r2SCAN+rVV10 run on β-ZrF₄(100) with one added ZrF₄ unit, ligand transfer F* + SiCl4 → Cl* + SiFCl3, which hands Cl to the added Zr atom (originally bonded to 6 F; already with 1 Cl in place of as many F), A = 1.54 nm² per surface cell finished: Cl-Zr distance at the transition state (a bond that the reaction forms) = 2.58 Å, Si-F distance at the transition state (a bond that the reaction forms) = 1.86 Å, Si-Cl distance at the transition state (a bond that the reaction breaks) = 2.28 Å, F-Zr distance at the transition state (a bond that the reaction breaks) = 2.10 Å, lower bound on the transition state's imaginary frequency = 40 cm-1